Calculated properties

| Formula | Symmetry | Method | N(E) within ~0.2 eV of EF [states/eV per atom] |
|---|---|---|---|
| SrCaAg2Cu2Si4 | C222 | HSE06 | 0.243 |